{"formula": "GdF3", "sg": "Pnma", "case": "(010) surface, 7.0 Å film", "xc": "HSE06", "IP [eV]": 10.48}
{"formula": "CaLaCuTe3(010) surface", "sg": "P2_1/m", "case": "t_film = 4.3 Å", "xc": "PBEsol", "IP [eV]": 5.16}
{"formula": "AcFBrI", "sg": "R3m", "case": "atomically thin sheet, 1-layer", "xc": "r2SCAN+D3(BJ)+SOC", "remark": "doubtful", "IP [eV]": 6.64}
{"formula": "Rb2Li2PbO4", "sg": "C2/m", "case": "(010) surface, 6.9 Å film", "xc": "r2SCAN", "IP [eV]": 4.14}
{"formula": "Be2Zn3Se5", "sg": "R3m", "case": "(11-20) surface, 3.8 Å film", "xc": "HSE06", "IP [eV]": 6.67}
{"formula": "Sr2MgBi2(110) surface", "sg": "Cmc2_1", "case": "t_film = 4.7 Å", "xc": "optPBE-vdW", "IP [eV]": 3.91}
{"formula": "BaMgAsH(11-20) surface", "sg": "P3m1", "case": "t_film = 4.5 Å", "xc": "HISS", "IP [eV]": 4.01}
{"formula": "LaTaN2O(010) surface", "sg": "P2_1/m", "case": "t_film = 7.8 Å", "xc": "r2SCAN", "IP [eV]": 4.40}
{"formula": "BaCa2Br6(11-20) surface", "sg": "P-31m", "case": "t_film = 11.0 Å", "xc": "vdW-DF2", "IP [eV]": 7.22}
{"formula": "MgLa2MnO6(11-20) surface", "sg": "R-3", "case": "t_film = 8.2 Å", "xc": "HSE06", "IP [eV]": 6.93}
{"formula": "SnGeSeTe(010) surface", "sg": "R3m", "case": "t_film = 4.2 Å", "xc": "r2SCAN", "IP [eV]": 4.84}
{"formula": "Mg2CdZnO4(11-20) surface", "sg": "P3m1", "case": "t_film = 8.3 Å", "xc": "HSEsol", "IP [eV]": 6.40}